Computed values

## two-atom system of uncharged K and Ta in free space, pair energy minus the sum of the isolated-atom energies, lowest state found
scalar-relativistic LDA results
remark: not checked against measurements; lacks spin-orbit coupling, which matters here
V(r = 1.6 Å): 10.91 eV
V(r = 1.8 Å): 4.363 eV
V(r = 2 Å): 1.619 eV
V(r = 2.2 Å): 0.400 eV
V(r = 2.4 Å): -0.411 eV
V(r = 2.6 Å): -0.884 eV

## two-atom system of uncharged Ni and Sr in free space, pair energy minus the sum of the isolated-atom energies, lowest state found
scalar-relativistic LDA results
remark: not checked against measurements
V(r = 0.6 Å): 952.9 eV
V(r = 0.7 Å): 534.1 eV
V(r = 0.8 Å): 296.7 eV
V(r = 0.9 Å): 171.0 eV
V(r = 1 Å): 101.5 eV
V(r = 1.1 Å): 60.98 eV